DFT results

compound & symmetry & case & method & result \\
\hline
MnFeCo3Ni3 & P-4m2 & -3% equibiaxial strain in (001), other strain components zero & PBEsol & near-Fermi-level density of states (DOS, window half-width ≈ 0.2 eV) 1.222 states/eV per atom; spin polarization P close to the Fermi level 10.49 %; largest on-site spin moment 2.443 μB; strain energy per atom 28.79 meV/atom; mean in-plane stress σ∥ (positive = tensile) -15.57 GPa \\
copper monotelluride (CuTe) & Fm-3m & - & LDA & near-Fermi-level density of states (DOS, window half-width ≈ 0.2 eV) 0.508 states/eV per atom; Fermi velocity averaged over the Fermi surface 9.453 10⁵ m/s; Hill shear modulus 30.12 GPa; Young's modulus (Voigt–Reuss–Hill average) 81.42 GPa; Poisson's ratio νH in the Hill approximation 0.352; longitudinal sound velocity vl (polycrystalline) 4.028 km/s \\
MgSiP2 & R-3m & - & PBE+D3(BJ) & near-Fermi-level density of states (DOS, window half-width ≈ 0.2 eV) 0.383 states/eV per atom; Fermi velocity averaged over the Fermi surface 5.572 10⁵ m/s \\
NbWSe3Te & P3m1 & - & LAK & near-Fermi-level density of states (DOS, window half-width ≈ 0.2 eV) 0.504 states/eV per atom \\